Calculated properties

bare Ru(0001), reaction Hf(MeCp)2Me(OMe) → C14H19HfO* + H* (by C-H scission; Hf(MeCp)2Me(OMe) = methoxo(methyl)bis(methylcyclopentadienyl)hafnium) at a full inhibitor layer of aniline (bound by aniline → C6H6N* + ½ H2; 1.9 per nm²), 1.57 nm² cell by r2SCAN+rVV10 → atoms-in-molecules (AIM) charge of the reacting Ru atom at the transition state 0.07 e, atoms-in-molecules (AIM) charge of the reacting C atom at the transition state -0.26 e, atoms-in-molecules (AIM) charge of the reacting H atom at the transition state 0.01 e